crystal, symmetry, functional, remark, "E_mix (ref. V5Ge and Nb5Ge, both Cmmm) [meV atom⁻¹]"
orthorhombic GeNb3V2, "Cmmm, No. 65", BLYP, doubtful: it includes the strain energy of another functional's geometry, 42.65
orthorhombic GeNb4V, "Amm2, No. 38", PET-MAD-S 1.6 (machine-learned potential), doubtful: the cell and its end members may not have kept one structure, 25.85